{"compound": "clean (100) surface of CoO", "system": "reaction Co* + TiF4(g) → [1 Ti in Co's place, with 2 F adsorbed]* + CoF2(g) at a top Co atom (originally bonded to 5 O), 1.42 nm² cell", "method": "r2SCAN+rVV10", "remark": "not checked against measurements", "reaction energy of the conversion [eV]": 1.21}
{"compound": "wurtzite ZnO", "space_group": "P63mc", "system": "In on Zn's site next to a vacancy of Zn, net spin 1 μB at charge 0 and 0 μB at charge -1", "method": "DFT (r2SCAN)", "remark": "such values missed their lab check", "relaxation energy (charge 0, from the geometry of charge -1) [eV]": 0.26, "Huang Rhys factor (charge 0, from the geometry of charge -1)": 5.6, "effective phonon energy (charge 0, along the 0/-1 configuration coordinate) [meV]": 21, "relaxation energy (charge -1, from the geometry of charge 0) [eV]": 0.29, "Huang Rhys factor (charge -1, from the geometry of charge 0)": 6.2, "effective phonon energy (charge -1, along the 0/-1 configuration coordinate) [meV]": 24}
{"compound": "monoclinic HfO2", "space_group": "P21/c", "system": "Mg on Hf's site next to Sn on Hf's site, charge -1, spin 1/2, about C1 symmetry, nucleus: O with 3 Hf at 2.03 to 2.16 Å, 2.81 Å from the atom with the most spin", "method": "hybrid DFT (HSE06)", "remark": "this charge is never the stable one", "principal ¹⁷O hyperfine value (smallest in size) [MHz]": -0.17, "principal ¹⁷O hyperfine value (middle in size) [MHz]": -0.51, "principal ¹⁷O hyperfine value (largest in size) [MHz]": -20.2, "core-polarization part of the isotropic ¹⁷O hyperfine coupling [MHz]": 5.47}
{"compound": "P migration (inward) at tetragonal WSi2(112) (Si termination)", "system": "1.2 P atoms/nm², from its most stable site on the surface to that up to 2.15 Å deep", "method": "RPBE on rescaled rev-vdW-DF2 geometries", "remark": "not checked against measurements; the saddle leads to a state with a displaced host atom", "overall barrier (without zero-point energy) [eV]": 4.69}
{"compound": "otherwise clean AlN(10-10)", "system": "reaction C2H5* + H* → C2H6(g) (recombinative desorption) at two top atoms that face each other across a trough (Al-C2H5 and N-H), 1.23 nm² cell", "method": "HSE06-D3(BJ)//r2SCAN+rVV10", "remark": "its k-points omit Γ, so the gap may be too wide; the saddle covers only part of the step", "calculated gap of the thin slab with its surface states (at the transition state) [eV]": 3.78}
{"compound": "S diffusion along the (10-11)[1-210] symmetric tilt grain boundary in hcp Ru", "method": "DFT (r2SCAN)", "remark": "this method missed its lab check", "energy of the substitutional S above the most stable state of S there [eV]": 0.00, "energy of the pair of substitutional S and a vacancy on Ru sites above the most stable state of S there [eV]": 1.15, "energy of the S interstitial or interstitialcy above the most stable state of S there [eV]": 1.10}
{"compound": "theta-Al2O3", "system": "N at the O position next to a vacant Al site, charge -2, spin 1, on the Al site with 4 O at a mean 1.77 Å and the O site with 3 Al at a mean 1.83 Å, about Cs symmetry, nucleus: O with 4 Al at 1.80 to 2.03 Å, 2.68 Å from the atom with the most spin, mean of 2 alike", "method": "hybrid DFT (HSE06)", "net p spin on the atom (in its PAW sphere) [electrons]": 0.018}
{"compound": "GaAl3P4", "space_group": "P-43m", "system": "Sc on Ga's site, an ordered alloy", "method": "DD-RSH-CAM", "only stable charge [e]": 0.00}
{"compound": "interstitial H near the interface of amorphous SiO2 on monolayer MoS2", "system": "7.7 Å into the amorphous SiO2 from interface 2, bonded to 1 O at charge +1, bonded to 1 Si at charge -1", "method": "HISS", "remark": "one site in one model; shallow levels aren't counted", "stable charge across the gap of monolayer MoS2 [e]": 1}
{"compound": "As1 Ga1", "system": "Ti at the Ga position, charge -1, 2 unpaired electrons, no free-carrier scattering, 1e20 defects/cm³", "method": "r2SCAN + T-matrix and Boltzmann transport", "remark": "this method missed its lab check on dopants that give free carriers; leaves out scattering by the defect's spin or reorientation", "mean phonon-defect scattering rate from the mass change alone (0.5 THz) [ns⁻¹]": 0.0011, "mean phonon-defect scattering rate from the mass change alone (1 THz) [ns⁻¹]": 0.020, "mean phonon-defect scattering rate from the mass change alone (1.5 THz) [ns⁻¹]": 0.15, "mean phonon-defect scattering rate from the mass change alone (2 THz) [ns⁻¹]": 1.0, "mean phonon-defect scattering rate from the mass change alone (3 THz) [ns⁻¹]": 5.4, "mean phonon-defect scattering rate from the mass change alone (4 THz) [ns⁻¹]": 0.88}
{"compound": "amorphous Ga2O3", "system": "O atom (bonded to 3 Ga; 3.15 Å from the defect) at an O vacancy holding one H (charge +1; as H on metal; the missing O was bonded to 3 Ga; nearest metals Ga at 1.9 Å, Ga at 2.2 Å, Ga at 2.6 Å, Ga at 2.7 Å and Ga at 2.9 Å)", "method": "HSE06 on r2SCAN geometries", "remark": "such values missed their lab check; a learned potential made the glass", "quadrupole coupling C_Q of ¹⁷O [MHz]": 5.38}
{"compound": "HCHO* → HCO* + H* on acac-precovered Mo(110) (2.3 acac/nm²)", "system": "1.75 nm² cell, acac: acetylacetonate", "method": "r2SCAN+rVV10//rev-vdW-DF2", "remark": "the same calculation in rev-vdW-DF2 missed its lab check on clean surfaces' barriers; the layer has a lower arrangement that the search missed; any barrier to entering the layer is left out", "energy of the transition state relative to the gas-phase reactant [eV]": -1.93}
{"compound": "amorphous indium zinc oxide with an atomic In:Zn ratio of 1:2", "system": "O atom (bonded to 1 In and 2 Zn; to 2 In and 1 Zn without the defect; 2.73 Å from the defect) at interstitial H (charge -1; as a hydroxyl; nearest metals Zn at 2.5 Å, In at 2.8 Å, Zn at 2.9 Å, Zn at 3.1 Å and In at 3.1 Å)", "method": "DFT (r2SCAN)", "remark": "not checked against measurements; a learned potential made the glass; it may ionize in a larger cell; metals trap two of the electrons, and in HSE06 such forms are almost never as stable as charge +1; without the cell's charged background, about 0.2 eV higher per unit of positive charge; with the core hole its sign may differ", "initial-state O 1s binding-energy shift (relative to its element's mean in the defect-free film) [eV]": -0.27, "initial-state O 1s binding-energy shift (relative to the same atom without the defect) [eV]": -0.35}
{"compound": "gas-phase reaction Hf(N(CH3)2)3Cp + Si(NH2)4 → Hf(N(CH3)2)2(NH2)Cp + Si(NH2)3(N(CH3)2)", "system": "second reactant: a molecular model of an amino group; surface modeled: silicon nitride", "method": "ωB97M-V//ωB97X-D3(BJ)", "remark": "not checked against measurements", "reaction enthalpy at 298 K [kJ/mol]": 0.8, "Gibbs energy of reaction at 100 °C and 1 bar [kJ/mol]": -5.2, "Gibbs energy of reaction at 200 °C and 1 bar [kJ/mol]": -7.1, "Gibbs energy of reaction at 300 °C and 1 bar [kJ/mol]": -9.0, "Gibbs energy of reaction at 400 °C and 1 bar [kJ/mol]": -10.9}
{"compound": "cleavage of the Si-N bond in Si(NH2)(OH)2-NHSiH3 (Si3N4 cluster model) by aqueous HF in the presence of H3PO4", "system": "3 further explicit waters, etchant at 1 mol/L, its parts already together, associative path", "method": "LC-ωPBE-D3(BJ)/SMD//B3LYP-D4", "remark": "this method missed its lab check; no saddle was found, so a constrained structure stands in for it", "Gibbs energy of the sixth transition state relative to the separated reactants (Si-N breaks, 25 °C) [kJ/mol]": -31.0}
{"compound": "clean α-quartz SiO2(0001) with its dangling bonds closed by Si-O-Si linkages", "system": "reaction SiH2(NEt2)2 → SiH2(NEt2)* + NEt2* (dissociative adsorption), 1.44 nm² cell", "method": "rev-vdW-DF2//r2SCAN+rVV10", "remark": "r2SCAN+rVV10 missed its lab check on barriers; may be largely strain; the saddle may be that of another motion", "activation barrier (from the adsorbed state) [eV]": 3.52, "transition-state energy (relative to the separated reactants) [eV]": 2.96, "overall barrier (largest rise from any state to a later one) [eV]": 3.52}
{"compound": "Co(CH3N(CH2)CH2CH2N(CH3)CH3) adsorbed on Al/Co-terminated CoAl(110) precovered with 4.4 AlCl per nm²", "system": "0.91 nm² cell", "method": "r2SCAN+rVV10//rev-vdW-DF2", "remark": "the same calculation in rev-vdW-DF2 missed its lab check on clean surfaces; the energy of spin polarization is rev-vdW-DF2's; the slab's lower magnetic state isn't used", "formation energy (against Co(s), CH4(g), NH3(g) and H2(g)) [eV]": 5.98}
{"compound": "B at the Σ27 (115)[1-10] symmetric tilt grain boundary in fcc Cu", "system": "one solute atom per 1.00 nm²", "method": "DFT (r2SCAN)", "remark": "only its sign was checked against measurements", "Rice-Wang change in the work of separation per solute atom (negative if embrittling) (solute at its most stable site on either fracture surface) [eV]": -0.01, "change in the work of separation per area (solute at its most stable site on either fracture surface) [J/m²]": 0.00}
{"compound": "wet-etch step in which aqueous F⁻ breaks the Si-O bond of the SiO2 cluster model SiF3-OSiH3", "system": "4 further explicit waters, etchant at 1 mol/L, associative path", "method": "PBE0-D3(BJ)/SMD//B3LYP-D4", "remark": "this method missed its lab check", "Gibbs energy of the product complex relative to the separated reactants (25 °C) [kJ/mol]": -22.5}
{"compound": "monoclinic ZrO2", "space_group": "P2_1/c, monoclinic", "system": "Ti at the Zr position, charge -1, spin 1/2, about C1 symmetry, nucleus: Zr with 7 O at 2.06 to 2.29 Å, 3.43 Å from the atom with the most spin", "method": "r2SCAN on HSE06 geometries", "remark": "not checked against measurements", "quadrupole coupling eQVzz/h of ⁹¹Zr [MHz]": -20.0}
{"compound": "β-Si3N4 (0001) surface without adsorbates", "system": "surface N atom (bonded to 2 Si, and to Mg of the adsorbate; 0.3 Å below the adsorbate-free surface's top heavy atom; one of 2 alike) beside reacted MgCp2 (split into C5H5Mg (on N and Si) and C5H5 (on Si)), coverage 0.67 per nm²", "method": "r2SCAN on r2SCAN+rVV10 geometries", "remark": "the surface is metastable, as it has a lower form; other products may be lower", "Bader charge of N (ground state) [e]": -2.25, "Bader charge of N (with the core hole, counting its charge) [e]": -1.68, "range of the initial-state N 1s shifts over the like atoms (highest less lowest) [eV]": 0.25}
{"compound": "H/Si(111) at a coverage of one H on every top-layer Si atom", "system": "etch step Br2(g) → Br (on a further Si) + Br (on a further Si), with the surface's Si-Si parted, and Si-H formed (the first reaction of Br2 near the Ge-Si back bond of (*Si)GeBr3), 1.15 nm² cell", "method": "r2SCAN+rVV10", "remark": "this method missed its lab check on barriers; another bond may react more easily", "activation barrier (from the adsorbed state) [eV]": 0.80, "transition-state energy (relative to the separated reactants) [eV]": 0.42, "reverse barrier [eV]": 0.47, "overall barrier (largest rise from any state to a later one) [eV]": 0.80}
{"compound": "third transition state in the aqueous cleavage of the Si-N bond of Si(NH2)F2-N(SiH3)2 (a cluster model of silicon nitride) by HF with H3PO4", "system": "3 further explicit waters, etchant at 1 mol/L, its parts already together, associative path; at this point: 2 H transfers", "method": "ωB97M-V/SMD//B3LYP-D4", "Si-N Wiberg bond order (bond to the leaving group)": 0.57, "intrinsic atomic orbital charge on the central Si [e]": 1.90, "intrinsic atomic orbital charge on the leaving N [e]": -1.24}
{"compound": "first transition state in the aqueous cleavage of the Si-Si bond of SiF3-SiH3 (a cluster model of silicon) by acid hydrolysis with H3O⁺", "system": "3 further explicit waters, etchant at 1 mol/L, associative path; at this point: Si-O forms and H transfer", "method": "ωB97M-V/SMD//B3LYP-D4", "Si-Si Wiberg bond order (bond to the leaving group)": 0.91, "intrinsic atomic orbital charge on the central Si [e]": 1.67, "intrinsic atomic orbital charge on the leaving Si [e]": 0.31, "Si-O Wiberg bond order (forming bond)": 0.23}